Calculated properties

CaSr2Ba6 [No. 11]
functional: r²SCAN
electrons per atom (filled shells, Ba 5p): 6.0
band centre from the Fermi level (filled shells, Ba 5p): -14.65 eV

InCuMg [No. 189]
functional: r²SCAN
plasma frequency: 6.20 eV
rms Fermi velocity: 9.36 ×10⁵ m/s
resistivity times mean free path: 12.9 ×10⁻¹⁶ Ω m²
lowest plasma frequency: 5.88 eV
highest plasma frequency: 6.78 eV
resistivity times mean free path along best axis: 11.0 ×10⁻¹⁶ Ω m²

Mn2TlRb2F7 [No. 139]
functional: r2SCAN+U
nearest neighbours (Mn–F): 2.10 Å
nearest neighbours (Rb–F): 2.79 Å
nearest neighbours (Tl–F): 3.00 Å

Np3Rb2CsO12 [No. 166]
functional: r²SCAN
electron mass (in the ab plane): 40 m_e

Al3RuLa2 [No. 166]
functional: r²SCAN
absorption of a small sphere in water (400 to 700 nm): 14 μm²/μm³
absorption of a small sphere in water (700 to 1350 nm): 4.2 μm²/μm³

Al8Cu4Tm [No. 139]
functional: r²SCAN
reflectance (450 nm): 67 %
reflectance (550 nm): 65 %
reflectance (633 nm): 64 %
reflectance (650 nm): 64 %

InZrHfC [No. 164]
functional: r²SCAN
volume: 18.0 Å³ per atom

Pt2BaSb2 [No. 11]
functional: r²SCAN
mean Bader charge (Ba): 1.31 e
mean Bader charge (Pt): -0.97 e
mean Bader charge (Sb): 0.31 e

Fe9V2La [No. 166]
functional: r²SCAN
nearest neighbours (Fe–Fe): 2.36 Å
nearest neighbours (V–Fe): 2.77 Å
nearest neighbours (La–Fe): 2.88 Å

CeP2O6F2 [No. 164]
functional: r2SCAN with spin–orbit coupling
valence spin splitting: 0.00 meV
valence spin splitting coefficient α: 0.00 eV Å
conduction spin splitting: 0.00 meV
conduction spin splitting coefficient α: 0.00 eV Å

CuRuGd [No. 74]
functional: r²SCAN
reflectance (450 nm): 56 %
reflectance (550 nm): 58 %
reflectance (633 nm): 60 %
reflectance (650 nm): 60 %

MnCd3Br8 [No. 166]
functional: HSE06
theoretical least direct gap: 3.69 eV